Computed values

Task: estimate the rev-vdW-DF2 result for a 2D slab of SnBiSbTe4 (space group #10) (1 monolayer).
Answer: electron affinity 4.47 eV

Q: What does AM05 give for the (110) surface of Ba2YNbO6 (space group Fm-3m) (8.9 Å film)?
A: The electron affinity is 2.61 eV.

Task: estimate the DFT-LDA result for a 2D slab of Zr2TiSe6.
Answer: electron affinity 5.51 eV

Q: What does r2SCAN+rVV10 give for the (11-20) surface of CuBiS2 (space group R-3m) (10.4 Å film)?
A: The electron affinity is 4.22 eV.

Task: estimate the GGA-PBEsol result for the (010) Rb3LaCl6 surface (space group #12) (16.0 Å slab).
Answer: electron affinity 2.31 eV

Q: What does r2SCAN-L give for the (001) surface of CdGa2SnO6 (space group C2/c) (11.1 Å film)?
A: The electron affinity is 5.08 eV.

Q: What does TASK give for a 2D slab of HfSnS4 (space group #26) (1 monolayer)?
A: The electron affinity is 5.89 eV.

Q: What does GGA-PBEsol give for a (001) slab of barium titanium oxide (BaTiO3) (space group #12) (12.1 Å slab)?
A: The electron affinity is 2.90 eV.
As measured, BaTiO3 (phase not stated) has an electron affinity of 3.82 eV (conduction band minimum relative to vacuum).